Computed values

Crystal; Case; Functional; Closest Cl···Ru contact, Cl of the molecule to Ru of the surface [Å]; Shortest Ti–O distance between the molecule and an inhibitor (Ti in the molecule, O in the inhibitor) [Å]; Height of the precursor's Ti relative to the undisturbed layer's topmost non-H atom [Å]; Q_Bader(adsorbate) [e]
clean ruthenium (0001) surface; "TiCl4 adsorbed on a full inhibitor layer of acetylacetone (enol) (bound by Hacac → C5H7O2* + ½ H2; 2.5 per nm²), less one molecule per cell,, simulation cell cross-section 1.57 nm²"; r2SCAN+rVV10; 2.42; 2.00; 1.1; -0.31